DFT results

When ZrSn₂PtSe₈ (space group P2/m) is calculated with PET-MAD-S 1.6+D3(BJ) (machine-learned potential), the bulk modulus B is 34 GPa. We ran LDA on the half-Heusler ScNiSb (110) surface (19.2 Å thick film) and found that its electron affinity χ is 3.7 eV. We ran HSE06@PBE on the CsKTe₃ (110) surface (space group Cmc2₁) (20.8 Å thick film) and found that its VBM depth below vacuum is 4.7 eV. We ran PBEsol on a (110)-oriented slab of InLiO (≈9-Å-thick layer with the outermost In substituted by Tl, indices in the ordered crystal's lattice basis) (remark: doubtful) and found that its work function is 4.2 eV. When a 2D slab of BiSbSe₃ (space group R3m) (2-layer) is calculated with LDA, the computed VBM–CBM gap is 0.3 eV. We ran optB88-vdW on the HfZr₂N₃ (101̄0) surface (space group P3̄m1) (11.1 Å thick film) and found that its near-Fermi-level density of states (DOS, window half-width ≈ 0.2 eV) is 0.373 states/eV per atom. When BeCdSn₂P₄ (space group I4̄) is calculated with RPBE, the formation enthalpy is -0.1 eV atom⁻¹. We ran MACE-MPA-0 (machine-learned potential) on the wurtzite ZnS (112̄0) surface (space group P6₃mc) (3.8 Å thick film) and found that its surface energy σ is 0.3 J m⁻². We ran r2SCAN on ordered Na₀.₅Li₁.₅S (space group Fd3̄m) and found that its cell length a is 11.72 Å. When the InAl₂P₃ (112̄0) surface (space group P3m1) (4.0 Å thick film) is calculated with PBEsol, the electron affinity χ is 3.8 eV. We ran PBEsol on a germanium dopant on an indium site (Ge(In)) (next to 3 As and 1 P) in CuPt-ordered InP₀.₅As₀.₅ (space group R3m) (1 out of 14) and found that its substitutional energy is 1.0 eV. We ran rev-vdW-DF2 on a niobium dopant on a tungsten site (Nb(W)) (next to 6 Se) in ordered WSe₁.₅Te₀.₅ (space group P3m1) (1 out of 8) and found that its cell length a is 3.385 Å, its unit-cell parameter c is 13.20 Å, its mean dopant-site bond length (CN = 6) is 2.588 Å and its ΔV_atom/V_atom is 0.379 %. When the AgAlO₂ (112̄0) surface (space group P6₃/mmc) (7.2 Å thick film) is calculated with PW91, the electron affinity χ is 3.7 eV. When a neutral missing potassium atom (V(K)) in KCl (32-atom simulation cell) is calculated with PBEsol, the largest on-site spin moment is 0.113 Bohr magnetons. We ran SevenNet-0 (machine-learned potential) on Co₃NiB₂ (space group Fmm2) and found that its formation enthalpy is -0.3 eV atom⁻¹. When the ordered Ta₀.₅Nb₀.₅N (100) surface (space group Imm2) (7.4 Å thick film) is calculated with rev-vdW-DF2, the near-Fermi-level density of states (DOS, window half-width ≈ 0.2 eV) is 0.522 states/eV per atom.